At the PBEsol, from the optical spectrum level, tetragonal Mg₈Mo₅Pd₇ in P4/mmm (wavelength: 633, thickness: 10) shows a Drude plasma energy ħω_p of 4.68 eV. According to PBEsol, from the optical spectrum, tetragonal WBeB in I4₁md (wavelength: 633, thickness: 10) has a Drude plasma energy ħω_p of 6.32 eV.